Task: estimate the r²SCAN result for a Tl3Ag/Al2O3 stack (remark: a learned potential made the glass; this method failed a lab check: effective work function on HfO₂).
Answer: effective work function 3.910 eV

Task: estimate the HSE06 with spin–orbit coupling result for Ge0.0625Si0.9375/Ge0.3125Si0.6875 on a (001) Si substrate.
Answer: electron barrier from the first layer into the second 0.084 eV, hole barrier from the first layer into the second -0.261 eV, calculated first layer's gap 1.073 eV and calculated second layer's gap 0.896 eV

Task: estimate the r2SCAN+rVV10 result for Pd(001)/TiO2(110) (rutile structure).
Answer: spacing 1.83 Å

Task: estimate the r2SCAN with HSE06 band edges result for a crystalline HfTaC2/ZrO2 stack, interfacial oxygen 7 nm⁻² (remark: a learned potential made the glass; doubtful).
Answer: hole barrier 4.089 eV